First-principles data

Task: estimate the PBEsol result for Mg3N2 in P63/mmc.
Answer: bulk modulus 113 GPa

Task: estimate the PET-OMAD-S (machine-learned potential) result for Ag₂GeMgS₄ in I-4.
Answer: bulk modulus 62 GPa

Task: estimate the GAM result for AuGaNi₂ in Fm-3m (remark: doubtful: the cell is unstable against strain in DFT).
Answer: bulk modulus 138 GPa

Task: estimate the HSE06 result for Cu₄P in I4/m.
Answer: bulk modulus 126 GPa

Task: estimate the PET-MAD-S 1.6+D3(BJ) (machine-learned potential) result for Br₅CsMgRb₂ in Immm.
Answer: bulk modulus 17 GPa

Task: estimate the PET-MAD-S 1.6 (machine-learned potential) result for Ge₂PbSi₂ in Cm.
Answer: bulk modulus 63 GPa

Q: What does PET-MAD-S 1.6 (machine-learned potential) give for Ta₅W₃ in Cmmm?
A: The bulk modulus is 171 GPa.

Task: estimate the SevenNet-0 (machine-learned potential) result for LiPdSiY in F-43m.
Answer: bulk modulus 89 GPa

Task: estimate the HSEsol result for Ca2NbN3 in C2/c.
Answer: bulk modulus 131 GPa

Q: What does LDA give for BAlPSb in R3m?
A: The bulk modulus is 93 GPa.

Task: estimate the PBEsol result for Ag₄Li₄S₃Se in Cm.
Answer: bulk modulus 51 GPa

Task: estimate the PBEsol result for MoNi₂Ru in P4/mmm.
Answer: bulk modulus 272 GPa